Q: What does r2SCAN meta-GGA give for a (311)-oriented surface of Ni2ScGe in Fm-3m, cubic (spin polarisation off) (remark: perhaps lowered by a distortion)?
A: The surface energy σ is 1.56 J/m2.

Q: What does r2SCAN+U+rVV10 give for nickel oxide hydroxide in Cm, monoclinic?
A: The bulk modulus is 115 GPa.

Q: What does r2SCAN meta-GGA give for a (310)-oriented surface of RhMn3N antiperovskite?
A: The surface energy σ is 1.79 J/m2.

Task: estimate the r2SCAN meta-GGA result for a (10-1)-oriented surface of double perovskite IrMgLa2O6.
Answer: surface energy σ 1.50 J/m2

Task: estimate the the study of a defect (r2SCAN, against HSE06's band edges) result for a strontium atom occupying a barium lattice site (SrBa) in barium pentatitanate in P21/c, monoclinic.
Answer: ΔH_f of the defect at E_F = E_VBM + E_g/2 in its most favorable growth limit 0.02 eV

Task: estimate the r2SCAN meta-GGA result for a (010)-oriented surface of MgLuCsTe3 in Cmcm, orthorhombic.
Answer: ionisation energy 2.90 eV

Task: estimate the r2SCAN meta-GGA result for a (0001)-oriented surface of α-gallium(III) oxide in R-3c, rhombohedral.
Answer: surface energy σ 1.23 J/m2

Task: estimate the r2SCAN meta-GGA result for Al2Nb3ZrC2 in P3m1, trigonal.
Answer: density 6.13 g/cm3, energy relative to the most stable decomposition products 40 meV per atom, E_coh 6.55 eV per atom and total density of states (TDOS) at E_F 0.40 per eV per atom

Task: estimate the r2SCAN+rVV10 result for the (010) surface of HgCd2SeS2 in Cmc21.
Answer: surface energy σ 0.42 J/m2

Task: estimate the r2SCAN meta-GGA result for IrBi15Lu16O48 in R3, rhombohedral.
Answer: cell volume per atom 15.0 Å3/atom

Task: estimate the r2SCAN meta-GGA result for Cu3MgLa3 in Cmcm, orthorhombic.
Answer: bulk modulus 50 GPa

Q: What does r2SCAN meta-GGA give for RuTiGe in Ima2, orthorhombic?
A: The shear modulus of elasticity is 93 GPa.

Q: What does G₀W₀@r2SCAN, before the exciton give for thortveitite-type indium disilicate?
A: The theoretical G₀W₀ quasiparticle gap (excitonic effects neglected) is 5.71 eV.

Task: estimate the r2SCAN meta-GGA result for In3Pd12Ta in P4/mmm, tetragonal.
Answer: cell volume per atom 15.8 Å3/atom

Measurements on CoSbSe (marcasite type, Pnnm) find a density of 7.68 g/cm³ (298 K, X-ray density).
Task: estimate the r2SCAN+rVV10 result for CoSbSe in P213, cubic.
Answer: density 8.05 g/cm3, energy relative to the most stable decomposition products 20 meV per atom and E_coh 3.77 eV per atom

Task: estimate the r2SCAN+rVV10 result for Be3ZnTe4 in P-43m, cubic.
Answer: shallow-donor binding energy in the hydrogenic effective-mass approximation 60.4 meV, hydrogenic donor radius 13.6 Å and effective static dielectric constant seen by a point charge 8.8